First-principles data

Sc3Te2Se2(101) slab (C2/m); r2SCAN+rVV10; surface energy per unit area 0.62 J/m^2
Sr3Nb2O8 (R-3), (10-11) surface; r2SCAN+rVV10 (remark: perhaps lowered by a distortion); surface energy per unit area 0.81 J/m^2
MgNiIn4(001) slab (I4/mcm), NM calculation; r2SCAN+rVV10; surface energy per unit area 0.83 J/m^2
PaSc2Fe(010) slab (Cmcm), NM calculation; r2SCAN; surface energy per unit area 1.18 J/m^2
Ca2HfO4(101) slab (Pbam); r2SCAN; surface energy per unit area 1.25 J/m^2
CeAg2Si2(110) slab (I4/mmm); r2SCAN; surface energy per unit area 1.35 J/m^2
Zr2Se(10-13) slab (P63/mmc); r2SCAN; surface energy per unit area 1.56 J/m^2
Hg3BeSe4(110) slab (I-42m); r2SCAN+rVV10; surface energy per unit area 0.38 J/m^2
TaTc (Pm-3m), (111) surface; r2SCAN; surface energy per unit area 3.57 J/m^2
Y2Mn2O7(110) slab (Fd-3m); r2SCAN (remark: may be polar); surface energy per unit area 1.57 J/m^2
Sc2O(01-11) slab (P-3m1); r2SCAN; surface energy per unit area 1.11 J/m^2
Hg2In5Te2(021) slab (Cmce); r2SCAN+rVV10; surface energy per unit area 0.47 J/m^2